1. gas-phase dissociative electron attachment e⁻ + GeMe(OH)2 → GeMe(OH)⁻ + OH: PBE0-D3(BJ)//ωB97X-D3(BJ) (remark: not checked against measurements) minimum energy thermochemically required for the reaction at 0 K 2.40 eV
2. 4H-SiC, Ni_{Si}, 4H polytype, charge -2, spin 1, on the hexagonal site of Si, about C3v symmetry, nucleus: C with 4 Si at 1.87 to 1.90 Å, 4.77 Å from the atom with the most spin, mean of 6 alike: PBEsol on HSE06 geometries ¹³C isotropic hyperfine parameter a_iso 5.78 MHz, ¹³C anisotropic hyperfine parameter b (A∥ = a + 2b) 1.25 MHz, Voronoi atomic spin population ρ 0.021 electrons
3. Ga₂O₃ in the amorphous state, O atom (bonded to 3 Ga; 3.75 Å from the defect) at an O vacancy holding two H (charge 0; as two H on metals; the missing O was bonded to 3 Ga; nearest metals Ga at 1.7 Å, Ga at 1.9 Å, Ga at 2.1 Å, Ga at 2.9 Å and Ga at 3.2 Å): HSE06 on r2SCAN geometries (remark: such values missed their lab check; a learned potential made the glass) C_Q (e²qQ/h) of ¹⁷O 7.48 MHz
4. MeCHO adsorbed on Si0.5Ge0.5(100)-(2×1), with one H on each dimer atom, coverage 0.82 per nm², reacted: C2H5O (with H from the surface, on Si): ωB97M-V//r2SCAN+rVV10 (remark: not checked against measurements; one random arrangement of the alloy; other products may be lower) reactive adsorption energy from the gas (negative if exothermic) -1.87 eV
5. third intermediate in the aqueous cleavage of the Zn-O bond of Zn(OH)(H2O)2-OGa(OH)2(H2O) (a cluster model of an oxide of In, Ga, Zn or Sn, such as IGZO or ITO) by oxalic acid, 3 further explicit waters, etchant at 1 mol/L, a path on which the metal first binds the new group; at this point: with the bond whole and a new group other than water on the metal: ωB97M-V/SMD//B3LYP-D4 WBI of the Zn–O bond to the leaving group 0.12, IAO partial charge of the central Zn 1.56 e, net atomic charge of the leaving O from IAO population analysis -0.92 e
6. chlorine-covered silicon (001) 2×1 surface, reaction Si2H6(g) + Cl* → SiH3* + SiH3Cl(g) (exchange with a surface group; the two bonds swap partners) at a surface Si atom, 2.36 nm² surface cell: ωB97M-V//r2SCAN+rVV10 (remark: not checked against measurements) ΔE‡ (from the adsorbed state) 2.37 eV, energy of the transition state above the separated reactants 2.12 eV, reverse activation energy from the adsorbed products 2.54 eV
7. amorphous In-Ga-Zn-O (In:Ga:Zn = 2:1:3), O atom (bonded to 2 In and 2 Zn; 2.92 Å from the defect) at an O vacancy (charge 0; the missing O was bonded to 2 In and 2 Zn; nearest metals Zn at 1.6 Å, In at 1.7 Å, In at 2.4 Å, Zn at 2.4 Å and Zn at 3.7 Å): LAK on r2SCAN geometries (remark: such values missed their lab check; a learned potential made the glass) C_Q (e²qQ/h) of ¹⁷O -3.12 MHz
8. bond scission of adsorbed NHN that gives NH* and N* on molybdenum (110): harmonic transition-state theory on rev-vdW-DF2 (remark: this method missed its lab check on barriers) base-10 logarithm of the forward reaction rate constant in s⁻¹ at 200 °C 10.2, base-10 logarithm of the forward reaction rate constant in s⁻¹ at 300 °C 10.8, base-10 logarithm of the forward reaction rate constant in s⁻¹ at 400 °C 11.2, log10 of the backward rate constant in site⁻¹ s⁻¹ at 300 °C and unit coverages -8.6
9. reaction Ru(CH2CHCHCH)(PhEt)* → Ru(PhEt)* + CH2CHCHCH* on Ru(10-11), PhEt: ethylbenzene: rev-vdW-DF2 (remark: this method puts whole depositions too far uphill) reaction energy with each species adsorbed separately -0.39 eV
10. NiSi [Pnma, orthorhombic], Pd_{Ni}, element-rich limits at μi = μi(pure element) or where a vacancy formation energy reaches zero, other compounds neglected: optB86b-vdW on r2SCAN geometries (remark: not checked against measurements) defect formation energy of dissolved Pd, Ni-rich chemical potentials, bulk Pd reference 0.22 eV, defect formation energy of dissolved Pd, Si-rich chemical potentials, bulk Pd reference -0.76 eV
11. 8-cation-layer α-Al₂O₃(0001) slab (corundum, R3̄c) in vacuum, indices based on a 4.8 × 4.8 × 13.0 Å unit cell, F substituted for 1 O per 20 Å² on each face, 2 F per O removed: r2SCAN+rVV10 (remark: not checked against measurements) distance between cation planes 1 and 2, counting inward from the surface (average of top and bottom faces) 2.008 angstrom, distance between cation planes 2 and 3, counting inward from the surface (average of top and bottom faces) 2.221 angstrom, distance between cation planes 3 and 4, counting inward from the surface (average of top and bottom faces) 2.156 angstrom, distance between cation planes 4 and 5, counting inward from the surface (average of top and bottom faces) 2.158 angstrom
12. wurtzite GaN with Sc on 45.8% of the cation sites, stress-free, one quasi-random Ga26Sc22N48 cell: LDA a-axis lattice constant 3.324 angstrom, lattice parameter c 5.097 angstrom
13. α-cristobalite SiO2(101) with 4.9 single silanols per nm², Mg atom (in C16H36MgN4; bonded to 2 N, and to 2 O of the surface) of reacted bis(N,N'-diisopropylacetamidinato)magnesium (turned into C16H36MgN4 (with H2 from the slab, on O)), coverage 0.61 per nm²: HSE06 ΔSCF on r2SCAN+rVV10 geometries (remark: not checked against measurements; other products may be lower) core-level Mg 2p3/2 binding-energy shift (relative to Mg bonded to 4 N in gaseous Mg(iPr-amd)2) 0.97 eV
14. gas-phase dissociative electron attachment e⁻ + SiF3(NHMe) → SiF2(NHMe)⁻ + F: B2GP-PLYP-D3(BJ)//ωB97X-D3(BJ) (remark: not checked against measurements) minimum energy thermochemically required for the reaction at 0 K 5.34 eV
15. beta-Si3N4 [P63/m], interstitial O: HSE (remark: a lower state may be missing; a charge may not be stable; the carriers may be the host's own; a further charge may be stable; this method missed its lab check) most positive stable charge state 2 e
16. B solute atom at the Σ3 (112) symmetric tilt grain boundary about [11̄0] in fcc Cu, 1 solute atom per 0.63 nm²: r²SCAN (remark: not checked against measurements) surface segregation energy from an interstitial site in bulk Cu, solute at its most stable site on either fracture surface (negative if bound) -0.80 eV
17. gas-phase reaction WCl5 + Si(OOH)(OSiH3)3 → W(OOSi(OSiH3)3)Cl4 + HCl, second reactant: a molecular model of a hydroperoxide; surface modeled: silica: ωB97M-V//ωB97X-D3(BJ) (remark: not checked against measurements; the new group bends back onto the metal, which a surface may not allow; strong spin-orbit coupling is left out) molar reaction enthalpy ΔrH at T = 298 K -39.2 kJ mol⁻¹, Gibbs free energy change for the reaction at 100 °C and 1 bar -16.8 kJ mol⁻¹, Gibbs free energy change for the reaction at 200 °C and 1 bar -10.8 kJ mol⁻¹, Gibbs free energy change for the reaction at 300 °C and 1 bar -5.0 kJ mol⁻¹, Gibbs free energy change for the reaction at 400 °C and 1 bar 0.8 kJ mol⁻¹
18. polar Pca2_1 Hf₀.₅Zr₀.₅O₂(001) slab between the (110) faces of two molybdenum electrodes shorted together, 8 cation planes thick, ordered alloy, bcc Mo strained to fit the film, abrupt single-domain model, polarization counted from cubic fluorite, with 1/2 O removed and 1/2 N added for each outermost cation at its top interface, polarized away from the top interface, at the interface that the polarization points toward: r2SCAN+rVV10 (remark: not checked against measurements; the film reconstructed here) surface density of contacts between the film's O and the electrode's Mo 11.4 per nm², shortest contact distance between film O and electrode Mo atoms 2.11 angstrom, avg. contact length, film O to electrode Mo 2.18 angstrom, surface density of contacts between the film's Hf and the electrode's Mo 13.9 per nm², shortest contact distance between film Hf and electrode Mo atoms 2.78 angstrom, avg. contact length, film Hf to electrode Mo 3.27 angstrom
19. Ir(111) with a quarter monolayer of O adsorbed at fcc hollows in a (2×2) pattern, C atom (bonded to 3 H and C) of intact adsorbed EtSH, surface coverage 0.98 nm⁻²: PBEsol ΔSCF on r2SCAN+rVV10 geometries (remark: not checked against measurements; the hole is probably overscreened in this small cell) core-level C 1s binding-energy shift (relative to C bonded to 3 H and C in gaseous EtSH, after adding the adsorbate-free surface's work function) -0.02 eV
20. gaseous tBuOH, name: tert-butanol: binary-encounter-Bethe (BEB) theory on Hartree-Fock orbitals with an ωB97M-V threshold σ_max (total electron-impact ionization) 12.2 Å²
21. bare tungsten(110), reaction HfCl4 → HfCl3* + Cl* at a full inhibitor layer of methanesulfonic acid (bound by MeSO3H → CH3SO3* + ½ H2; 6.1 per nm²), supercell area 1.48 nm², p_gas = 10 Pa: transition-state theory on optB88-vdW//r2SCAN+rVV10 (remark: not checked against measurements; a product has no bond to the surface, and might desorb; an inhibitor lifts off the surface, over an unknown barrier; from a constrained structure, not a true saddle; includes a rearrangement of the surface; the inhibitors move aside, over an unknown barrier; the product can fall back, so it assumes a further step that takes 1 s; with estimated vibrations) log10 of the net rate per site in s⁻¹ at 150 °C, ignoring competing reactions 0.7, log10 of the net rate per site in s⁻¹ at 250 °C, ignoring competing reactions -2.1, log10 of the net rate per site in s⁻¹ at 350 °C, ignoring competing reactions -4.0
22. gas-phase reaction AlH2(Me-amd) → AlH(CH3NC(CH2)NCH3) + H2, Me-amd: N,N'-dimethylacetamidinate: r2SCAN+rVV10//PBE0-D3(BJ) (remark: the same calculation in ωB97M-V missed its lab check on main-group barriers) one-step enthalpy of activation, 298 K 193.6 kJ mol⁻¹
23. gas-phase reaction Ta(nBu)Cl4 → TaHCl4 + C4H8, C4H8: 1-butene: ωB97M(2)//PBE0-D3(BJ) (remark: not checked against measurements; the saddle lies below the separated products) Δ‡H at 298 K (one step) 84.8 kJ mol⁻¹
24. Co at the coincidence heterointerface of Ir(111) on Si-terminated 3C-SiC(111), one solute per 0.77 nm² of interface, lattice-matched at 4:3 surface cells with a 30° twist, mismatch strain of 1.9% and 1.9% taken up by SiC: RPBE (remark: not checked against measurements; an idealized interface, with no sites tried inside the SiC) minimum segregation energy over all sites, relative to a substitutional site in bulk Ir (negative if bound) -0.17 eV